Computed values

We ran TM on a (110) slab of tetragonal Nb-Pd-Ga compound NbPdGa (No. 107) (6.1 Å slab) (remark: doubtful: it includes the strain energy of another functional's geometry) and found that its surface energy per unit area is 2.18 J m⁻².

We ran HSE on a (100) slab of stannite Ag2CdGeSe4 (No. 121) (8.8 Å slab) and found that its surface energy per unit area is 0.54 J m⁻².

We ran GGA-PBEsol on a (100) slab of orthorhombic Ca-La-Au compound CaLa5Au6 (No. 71) (7.9 Å slab) and found that its surface energy per unit area is 0.83 J m⁻².

When a (001) slab of tetragonal Cr-Ni compound CrNi2 (No. 139) (16.0 Å slab) is calculated with r2SCAN+rVV10 (remark: doubtful: it includes the strain energy of another functional's geometry), the surface energy per unit area is 2.80 J m⁻².

We ran r²SCAN on a (110) slab of tetragonal Ta-Cu-Al compound TaCu2Al (No. 123) (8.1 Å slab) and found that its surface energy per unit area is 1.97 J m⁻².

When a (101) slab of tetragonal Y-Ni-Zn compound Y3Ni2Zn (No. 123) (12.9 Å slab) is calculated with GGA-PBEsol, the surface energy per unit area is 1.55 J m⁻².

When a (001) slab of cubic titanium manganese selenide (Ti4MnSe8) (No. 216) (5.2 Å slab) is calculated with PET-OMat-S (machine-learned potential), the surface energy per unit area is 0.21 J m⁻².

When a (001) slab of orthorhombic yttrium chromium oxide (YCrO3) (No. 62) (10.4 Å slab) is calculated with PBEsol+U (remark: not the ground state; doubtful: it includes the strain energy of another functional's geometry), the surface energy per unit area is 1.83 J m⁻².

When the (100) surface of Sc5GeSe5 (C2/m) (11.4 Å film) is calculated with HSE (remark: doubtful: it includes the strain energy of another functional's geometry), the surface energy per unit area is 1.29 J m⁻².

When a (10-10) slab of hexagonal magnesium yttrium copper silicide (Mg3Y3CuSi2) (No. 189) (18.5 Å slab) is calculated with PET-OMAD-S (machine-learned potential), the surface energy per unit area is 1.30 J m⁻².

We ran MS1 on the (100) surface of BaI4 (P-1) (17.2 Å film) (remark: doubtful: it includes the strain energy of another functional's geometry) and found that its surface energy per unit area is 0.12 J m⁻².

We ran HSE on the (100) surface of PbSbO2I (Cmcm) (8.6 Å film) and found that its surface energy per unit area is 0.36 J m⁻².

When the (100) surface of NbMo4 (I4/m) (3.5 Å film) is calculated with r2SCAN+rVV10, the surface energy per unit area is 3.35 J m⁻².

When a (010) slab of monoclinic strontium tin telluride (SrSn2Te3) (No. 12) (20.5 Å slab) is calculated with PET-OMAD-S (machine-learned potential), the surface energy per unit area is 0.44 J m⁻².

We ran r²SCAN on the (10-10) surface of Pd2InGa (P63/mmc) (10.8 Å film) and found that its surface energy per unit area is 1.59 J m⁻².

When a (101) slab of tetragonal Sc-Hf-Cu compound Sc4HfCu5 (No. 123) (9.4 Å slab) is calculated with r²SCAN, the surface energy per unit area is 1.85 J m⁻².